{"compound": "Mg6Ga2Al", "space_group": "C2/m, no. 12", "method": "DFT (r2SCAN)", "bulk modulus B [GPa]": 49}
{"compound": "TaNb2Al2", "space_group": "P4/mbm", "method": "DFT (r2SCAN)", "bulk modulus B [GPa]": 173}
{"compound": "CaNi", "space_group": "Cmcm, no. 63", "method": "DFT (r2SCAN)", "smallest nickel–nickel separation d_min [angstrom]": 2.23, "nearest-neighbour bond length d(Ca–Ni) [angstrom]": 2.86}
{"compound": "LaCoNiP2", "space_group": "I-4m2, no. 119", "method": "DFT (r2SCAN)", "DOS at the Fermi level [per eV per atom]": 0.42}
{"compound": "Na5TcO6", "space_group": "C2/m, no. 12", "method": "hybrid DFT (HSE06)", "calculated E_g^dir [eV]": 2.75, "calculated band gap with SOC [eV]": 2.74}
{"compound": "NaAmW2O8", "space_group": "I-4, no. 82", "method": "DFT (r2SCAN)", "magnitude of m_s(Am) with SOC [Bohr magnetons]": 5.34, "total spin magnetic moment with spin-orbit coupling [μB per formula unit]": 5.84}
{"compound": "Co2PdPt9", "space_group": "P4/mmm, no. 123", "method": "DFT (r2SCAN)", "logarithmic volume derivative of the magnetic moment": 0.57, "B [GPa]": 245}
{"compound": "Y2NiAuC", "space_group": "P4/mmm, no. 123", "method": "DFT (r2SCAN)", "unscreened Drude plasma energy [eV]": 4.60, "lowest of the three principal unscreened plasma energies [eV]": 3.98, "lowest plasmon energy [eV]": 12.78, "localised surface plasmon Q factor (−ε_1/ε_2) for 633 nm light": 0.13, "solar energy absorption of an opaque layer [%]": 45, "visible light transmittance of a 10 nm film [%]": 36}
{"compound": "Sr3Pd4P4", "space_group": "Pmmm, no. 47", "method": "DFT (r2SCAN)", "V/N [A^3/atom]": 19.8}
{"compound": "Ir2PdSn4", "space_group": "R-3m, no. 166", "method": "DFT (r2SCAN)", "5p orbital population per Sn atom (occupied states)": 2.5, "Sn 5p-band center vs. E_F (occupied states) [eV]": -3.64}
{"compound": "K5U2O4F9", "space_group": "C2/c, no. 15", "method": "hybrid DFT (HSE06)", "calculated E_g^dir [eV]": 5.16, "calculated band gap with SOC [eV]": 4.74, "calculated smallest same-k valence-to-conduction gap with SOC [eV]": 4.74}
{"compound": "ScZrAl", "space_group": "I4mm", "method": "DFT (r2SCAN)", "V/N [A^3/atom]": 21.0}